Computed values

With optB88-vdW//rev-vdW-DF2, we obtain for H2* splitting into 2 H* on Ir(111) precovered with 2.5 Me-amd per nm² (1.61 nm² cell, Me-amd: N,N'-dimethylacetamidinate) (remark: not checked against measurements) a reaction energy relative to isolated adsorbed species, without coadsorbate interactions of -0.78 eV.
Calculations on a Si atom (in H3O2Si; bonded to 2 H and O, and to O of the surface) of the adsorbed product of the step O-SiH3* + H2O2 → O-SiH2(OOH)* + H2 (earlier: SiH3(NiPr2) binds at O-H and loses NiPr2 as HNiPr2) on SiO2(101) (α-cristobalite, single SiOH: 4.9 nm⁻²) (areal coverage of 0.61 per square nanometer) with r2SCAN on r2SCAN+rVV10 geometries (remark: the product may have lower forms) yield a ground-state q_Bader(Si) of 2.93 e, a Bader charge of Si with the core hole (hole charge included) of 2.61 e and a Bader electrons gained by the adsorbate upon core-hole creation (overestimates the charge transfer) of 0.23.
With PBEsol ΔSCF on r2SCAN+rVV10 geometries, we obtain for a surface Ga atom (bonded to 2 As, and to 2 F of the adsorbate; 0.5 Å below the adsorbate-free surface's top heavy atom) beside reacted ClF3 (split into Cl (on As), F (on As) and 2 × F (on Ga)) on bare GaAs(110) (coverage 0.74 per nm²) (remark: its lab check passed, but had no case like this; other products may be lower) a Ga 2p3/2 CLS relative to the substrate component of 0.39 eV.
With RPBE//r2SCAN+rVV10, we obtain for the etch step (*Ge)2(*SiH)Ge• + CH3F(g) → (*Ge)2(*SiH)GeF + CH3(g) (the dangling bond taking F from CH3F) on Si0.5Ge0.5(100)(2×1) with two H per dimer (one on each atom) (simulation cell of 1.22 nm²) (remark: r2SCAN+rVV10 missed its lab check on barriers; one random arrangement of the alloy; semilocal DFT tends to lower or remove radicals' barriers) a ΔE‡ relative to the adsorbed reactants of 0.80 eV, a transition-state energy relative to the separated reactants of 0.96 eV, a transition-state energy relative to the adsorbed products of 0.53 eV and an effective activation energy E_a,eff (largest rise from any state to any subsequent state, desorption included) of 0.96 eV.
Calculations on Ag incorporated on the Ti sublattice in ordered PbZr0.5Ti0.5O3 (R3m, rhombohedral) with DD-RSH-CAM yield a nearest-neighbour distance d_NN of Ag (neighbour: O), charge -1 of 2.10 Å, an Ag displacement from the ideal lattice site, charge state -1 of 0.10 Å, a nearest-neighbour distance d_NN of Ag (neighbour: O), charge -2 of 2.10 Å, an Ag displacement from the ideal lattice site, charge state -2 of 0.02 Å, a nearest-neighbour distance d_NN of Ag (neighbour: O), charge -3 of 2.12 Å and an Ag displacement from the ideal lattice site, charge state -3 of 0.55 Å.
With PBE0-D3(BJ)/SMD//B3LYP-D4, we obtain for the aqueous reaction Al(OH)2(H2O)-OSi(OH)3 + HBr (Al–O cleavage, Al silicate cluster model) (pathway with the new ligand coordinating to the metal first, 3 additional explicit waters, preformed etchant complex at 1 mol/L) (remark: this method missed its lab check; includes the metal's uptake of water; the metal may hold too few waters; forms with a further bridge, which can be much lower, were left out) a relative Gibbs energy of the pre-reactive complex (25 °C, separated reactants as zero) of -27.7 kJ mol⁻¹.
Calculations on the gas-phase ligand exchange SnCl2 + SiH2Cl2 → SnHCl + SiHCl3 with transition-state theory with Eckart tunneling on r2SCAN-D4//ωB97X-D3(BJ) (remark: not checked against measurements) yield a log10 of the high-pressure-limit rate constant (cm³ molecule⁻¹ s⁻¹) at 100 °C of -22.1, a log10 of the high-pressure-limit rate constant (cm³ molecule⁻¹ s⁻¹) at 200 °C of -20.6, a log10 of the high-pressure-limit rate constant (cm³ molecule⁻¹ s⁻¹) at 300 °C of -19.6 and a log10 of the high-pressure-limit rate constant (cm³ molecule⁻¹ s⁻¹) at 400 °C of -18.9.
Calculations on a substitutional Li atom in wolfram (Pm-3n, cubic) (energetically preferred site among the inequivalent ones) with optB86b-vdW on r2SCAN geometries (remark: not checked against measurements) yield an E_sol(Li) vs. bulk Li of 1.97 eV.
With HSE06, we obtain for the complex formed by Zn incorporated on the In sublattice and Zr incorporated on the In sublattice in bixbyite diindium trioxide (lowest-energy configuration for each charge state) (remark: the pair may not be bound; not checked against measurements) a ΔV_rel (q = +2, E_F = E_V) of -1.0 Å3 and a relaxation volume at charge +2, Fermi level at the bottom of the conduction band of 10.9 Å3.
Calculations on the fifth transition state in the aqueous cleavage of the Si-N bond of Si(NH2)3-NHSi(OH)3 (a cluster model of silicon nitride) by HF with H3O⁺ (3 further explicit waters, etchant at 1 mol/L, its parts already together, associative path; at this point: H transfer) with B3LYP-D4/C-PCM yield a Si–N(leaving group) distance of 1.893 Å and an imaginary-mode frequency ν_i (magnitude) of 418 1/cm.
With r2SCAN+rVV10//rev-vdW-DF2, we obtain for the reaction Ru(CH3)Cp(CO)2* → Ru(cyclo[CCHCHCHCH])(CH3)(CO)2* + H* on Ru(0001) precovered with 10.1 O per nm² (in-plane cell area 1.59 nm²) (remark: the same calculation in rev-vdW-DF2 missed its lab check on clean surfaces' barriers; it binds differently on the clean surface) a TS energy shift, covered minus clean surface, gas-referenced of 2.99 eV.
Calculations on Mn on Ti's site in rhombohedral BaTiO3 (R3m) with r2SCAN with HSE06 band edges (remark: a charge may not be stable; such peaks were too low in GaN; this method missed its lab check on levels) yield a vertical emission energy for radiative hole capture by the -1 state of 1.28 eV.
Calculations on N vacancy close to the GaN(1-100)/SiO2 interface (0.5 Å into the GaN from interface 1, at a site bonded to 3 Ga + 1 Si, Fermi level at the VBM of GaN, against N2 molecules) with r²SCAN (remark: one site in one model; the defect moves or rebonds away from this site; includes a wider rearrangement of the stack; not checked against measurements) yield an E_form(q = +3) of -0.52 eV.
With HSE06-D3(BJ)//r2SCAN+rVV10 with a ωB97M-V cluster correction, we obtain for the reaction NH2(g) + H* → NH3(g) (abstraction by a radical) at a surface C atom on H-covered diamond(111) (0.88 nm² cell) (remark: not checked against measurements) an adsorption energy before reaction (negative if bound) of -0.12 eV, a reaction energy from separated reactants to separated products of -0.34 eV, an E(adsorbed products) − E(separated reactants), before desorption of -0.54 eV and a desorption energy of the volatile product of 0.20 eV.
Calculations on the aqueous reaction Si(CH3)2(OSiH3)(C(CH3)3) + HF → SiF(CH3)2(C(CH3)3) + SiH3(OH) (1 M undissociated species in pure water, implicit solvent only) with r2SCAN-D4/SMD//B3LYP-D4 (remark: checked against only a few measurements; the continuum hydrates HF too weakly) yield a free energy of reaction ΔG_r (T = 25 °C) of -39.7 kJ mol⁻¹.
With PBEsol on HSE06 geometries, we obtain for the complex formed by a substitutional S atom and a substitutional S atom in elemental silicon (charge +1, spin 1/2, about D3d symmetry, nucleus: Si with 4 Si at 2.35 to 2.37 Å, 3.8 Å from the atom with the most spin, mean of 12 alike) (remark: probably depends on the cell's size; sensitive to the k-mesh) a Voronoi spin population of the atom of 0.009 electrons.
With PBEsol on r2SCAN geometries, we obtain for vacancy-mediated migration of Au in TiTaN2 (I4_1/amd, tetragonal) (alloy with ordered site occupancy, diffusing atom at a N lattice site, forming a pair with a missing N atom) (remark: not checked against measurements; activation energies built on it missed their lab check) a migration energy along [010] of 2.94 eV, an upper bound on the barrier to 3D long-range migration, E_m of 3.03 eV and a maximum saddle-point energy of the dopant-moving jumps, with the lowest dopant–vacancy pair as zero of 2.37 eV.
With HSE06, we obtain for the complex formed by C incorporated on the O sublattice and Ca incorporated on the Hf sublattice in monoclinic hafnium(IV) oxide (charge -1, spin 1/2, on the O site with 3 Hf at a mean 2.08 Å, about C1 symmetry, nucleus: O with 4 Hf at 2.11 to 2.23 Å, 2.69 Å from the atom with the most spin) an isotropic part of the ¹⁷O hyperfine tensor of -6.00 MHz, an anisotropic ¹⁷O hyperfine coupling constant b (A∥ = a + 2b) of -1.95 MHz, a ¹⁷O nuclear quadrupole coupling e²Qq/h of -0.90 MHz, an asymmetry parameter η of 0.54, a Voronoi spin population of the atom of 0.013 electrons and a PAW-sphere s spin population of the atom of 0.001 electrons.
Calculations on the complex formed by La incorporated on the Al sublattice and the H interstitial in α-aluminum(III) oxide (R-3c, rhombohedral) (charge 0, spin 1/2, about C1 symmetry, nucleus: Al with 6 O at 1.86 to 1.98 Å and 1 H at 1.90 Å, 1.9 Å from the atom with the most spin) with r2SCAN on HSE06 geometries (remark: this charge is never the stable one; the isotropic part lacks core polarization) yield a ²⁷Al isotropic hyperfine coupling constant of -29.8 MHz and a ²⁷Al dipolar hyperfine coupling b (A_∥ = a_iso + 2b) of 3.07 MHz.
Calculations on gaseous Pd(acac) (name: (acetylacetonato)palladium) with binary-encounter-Bethe (BEB) theory on G0W0 levels//ωB97X-D3(BJ) (remark: not checked against measurements) yield a total electron impact ionisation cross-section at 70 eV of 23.4 Å², a total electron impact ionisation cross-section at 100 eV of 23.1 Å², a total electron impact ionisation cross-section at 200 eV of 18.9 Å², a total electron impact ionisation cross-section at 500 eV of 11.4 Å² and a total electron impact ionisation cross-section at 1000 eV of 6.99 Å².
With RPBE, we obtain for diffusion of the pair of substitutional Cl and a vacancy on N sites along the (11-21) twin boundary in WC-type TaN (remark: not checked against measurements) a migration energy along [1-100] of 3.60 eV and a migration energy along [11-2-6] of 5.00 eV.
With ωB97X-D3(BJ), we obtain for the gas-phase reaction Nb(CH3)3Cl2 + HCOOH → Nb(HCOO)(CH3)3Cl + HCl an entropy of activation at 298 K and 1 bar (singlet pathway, from separated reactants) of -183.2 J/(mol K) and a ZPE(TS) − ΣZPE(isolated reactants) for the singlet path of -7.0 kJ mol⁻¹.
Calculations on the complex formed by Mg incorporated on the Ga sublattice and a missing P atom in gallium monophosphide (charge +1, spin 1/2, about C3v symmetry, nucleus: Ga with 4 P at 2.36 to 2.39 Å, 3.66 Å from the atom with the most spin, mean of 6 alike) with PBEsol on HSE06 geometries (remark: this charge is never the stable one; the isotropic part lacks core polarization) yield a Fermi contact term for ⁶⁹Ga of 27.0 MHz and a Ga-69 dipolar hyperfine constant A_dip (A∥ = A_iso + 2A_dip) of 1.77 MHz.
With r²SCAN, we obtain for an O atom (bonded to 1 In and 2 Ga; 3.44 Å from the defect) at an O vacancy (charge 0; the missing O was bonded to 2 In and 1 Ga; nearest metals In at 1.6 Å, Ga at 1.8 Å, In at 2.7 Å, Ga at 3.0 Å and Ga at 3.3 Å) in amorphous In-Ga-O with In:Ga = 1:2 (remark: such values missed their lab check; a learned potential made the glass) an oxygen-17 quadrupolar coupling C_Q of 5.53 MHz and an electric field gradient asymmetry parameter of 0.77.
With r2SCAN ΔSCF on r2SCAN+rVV10 geometries, we obtain for an F atom (bonded to 3 La of the surface; F-surface La 2.38 to 2.65 Å) of reacted hexafluorobutadiene (split into 3 × F (on La) and C4F3 (on La and O)) on bare h-La2O3(0001) (areal coverage of 0.83 per square nanometer) (remark: not checked against measurements; other products may be lower) an initial-state part of the F 1s shift (relative to F bonded to C in gaseous C4F6, F-C 1.31 Å) of -3.76 eV.
Calculations on Sc incorporated on the Al sublattice in ordered In0.25Al0.75As (P-43m, cubic) (alloy with an ordered atomic arrangement) with DD-RSH-CAM yield a single stable charge state of the dopant of 0.00 e.
Calculations on the complex formed by Cd incorporated on the Ga sublattice and the Li interstitial in gallium mononitride (charge +1, spin 1/2, about Cs symmetry, nucleus: Ga with 4 N at 1.94 to 1.95 Å, 1.95 Å from the atom with the most spin) with PBEsol on HSE06 geometries yield a ⁶⁹Ga quadrupolar coupling constant C_Q of 6.09 MHz and a Voronoi spin population of the atom of 0.000 electrons.
Calculations on Rh incorporated on the C sublattice in 4H-carborundum (P6_3mc, hexagonal) (4H polytype, C k site, charge state -1, Rh relaxed off-site, free-carrier scattering neglected, defect concentration 1×10²⁰ cm⁻³, directionally averaged) with HSE06 (partly with r2SCAN force constants) + T-matrix and Boltzmann transport (remark: the same calculation in r2SCAN missed its lab check on dopants that give free carriers; the defect's scattering is probably a little low; from a small supercell, whose images affect the defect strongly) yield a κ_L (300 K, defect IFC perturbation only) of 258 W/mK.
With rev-vdW-DF2//r2SCAN+rVV10, we obtain for the reaction HBr(g) → HBr(surface, split or whole) on HBr-modified α-MoO3(010) (3.1 molecules/nm² adsorbed on the bare surface) (surface area of 1.29 nm² per cell) (remark: not checked against measurements; a rebuilt layer, which a real surface needn't reach; the slab may be too thin) a mean energy change of the reaction on going from zero to this coverage of -0.36 eV and an incremental reaction energy, averaged from 1.5 per nm² up to this coverage of -0.55 eV.
With r2SCAN-D4//ωB97X-D3(BJ), we obtain for the gas-phase protolysis WO(NH2)3F + NH3 → WO(NH2)4 + HF (remark: the same calculation in ωB97M-V missed its lab check on activation energies; the saddle lies below the separated products) an enthalpy of activation at 298 K (singlet pathway, from separated reactants) of 67.1 kJ mol⁻¹.
With r²SCAN, we obtain for an O atom (bonded to 4 Zn; 2.93 Å from the defect) at an O vacancy (charge +2; the missing O was bonded to 4 Zn; nearest metals Zn at 2.1 Å, Zn at 2.6 Å, Zn at 2.7 Å, Zn at 2.8 Å and Zn at 3.4 Å) in amorphous Ga-Zn-O with Ga:Zn = 1:5 (remark: not checked against measurements; a learned potential made the glass; without the cell's charged background, about 0.2 eV higher per unit of positive charge; with the core hole its sign may differ) a ΔE_B(O 1s, initial state) with respect to the pristine-film O average of 0.47 eV and an initial-state O 1s core-level shift (CLS) from the same atom's binding energy in the pristine structure of 0.42 eV.
Calculations on a Ga atom (bonded to 5 O at 1.88 to 2.10 Å) in amorphous In-Ga-O with In:Ga = 2:1 (quenched sample no. 5, free of defects) with r2SCAN with semicore states (remark: such values missed their lab check; a learned potential made the glass) yield a ⁷¹Ga quadrupolar coupling constant C_Q of -18.4 MHz.